First-principles data

r²SCAN+rVV10 run on Co₂La₉Sn₃ (space group P3̄m1), neutral La vacancy (14-fold site), simulation box of 28 atoms finished: density of states within about 0.4 eV of the Fermi level = 0.818 states/eV per atom
HSE06 run on AgIn₅Y (space group P4/mmm), Cd dopant on an Ag site, 1-in-4 replacement finished: density of states within about 0.4 eV of the Fermi level = 0.342 states/eV per atom
HSE06 run on AsS₃Se₂Zr₄ (space group C2/m) finished: density of states within about 0.4 eV of the Fermi level = 0.339 states/eV per atom
BLYP run on Y2Pt3NiGe4 (space group C222), Ga substituting for Ge (site 2 of 3), 1 in 12 finished: density of states within about 0.4 eV of the Fermi level = 0.543 states/eV per atom
PBEsol run on InTe (space group Fm-3m), Pd substituting for In, 1 in 27 finished: density of states within about 0.4 eV of the Fermi level = 0.443 states/eV per atom
HSE06 run on Hf2Ga2Al (space group P4/mbm), neutral Ga vacancy, 40-atom cell finished: density of states within about 0.4 eV of the Fermi level = 0.347 states/eV per atom
r2SCAN run on Sr2CuO3 (space group Immm), La substituting for Sr, 1 in 10 finished: density of states within about 0.4 eV of the Fermi level = 0.170 states/eV per atom
r2SCAN run on AgAl₂Cu₈Pt (space group P1), In dopant on an Ag site, 1-in-4 replacement finished: density of states within about 0.4 eV of the Fermi level = 0.284 states/eV per atom
HSE06 run on Mg6AuBi2 (space group P-62m), neutral Mg-on-Bi antisite, 27-atom cell finished: density of states within about 0.4 eV of the Fermi level = 0.238 states/eV per atom
HISS run on C₅Ta₂W₃ (space group P6̄m2), neutral W vacancy (site 2 of 2), simulation box of 40 atoms finished: density of states within about 0.4 eV of the Fermi level = 0.314 states/eV per atom
WC run on CGe₇Si₈ (space group Pm), Ga dopant on a Si site (site 4 of 8), 12.5% Ga-doped finished: density of states within about 0.4 eV of the Fermi level = 0.159 states/eV per atom
HSE12s run on Au5Sn (space group R32), In substituting for Au (next to 10 Au and 2 Sn), 1 in 20 (remark: doubtful) finished: density of states within about 0.4 eV of the Fermi level = 0.204 states/eV per atom
r²SCAN+SOC run on In₈Mg₃Sr₃ (space group Immm), Y dopant on a Sr site (17-fold site), 11.1% Y-doped finished: density of states within about 0.4 eV of the Fermi level = 0.345 states/eV per atom
WC run on AgCaZn₄ (space group F4̄3m), Sr dopant on a Ca site, 1-in-4 replacement finished: density of states within about 0.4 eV of the Fermi level = 0.380 states/eV per atom
HISS run on D022 NbAl3 (space group I4/mmm), In substituting for Al (site 2 of 2), 6.67% In finished: density of states within about 0.4 eV of the Fermi level = 0.126 states/eV per atom
r2SCAN run on Y2Pd4GaSn3 (space group P-4m2), neutral Y vacancy, 30-atom cell finished: density of states within about 0.4 eV of the Fermi level = 0.484 states/eV per atom